Calculated properties

Calculations on interstitial H in GeAs2O4 (space group P21/c) (in the growth that favours it most) with r²SCAN with HSE06 band edges (remark: further charges may be stable) yield a formation energy with the Fermi level at midgap of 1.43 eV. Calculations on the (001) surface of W3Mo (space group Immm) (ending in WMo over 2 W) with r²SCAN yield a work function φ of 4.70 eV.